DFT-r2SCAN gives Cr4C3N [#187] a cohesive energy (E_coh) of 5.30 eV per atom and a DOS at EF of 0.279 per eV per atom.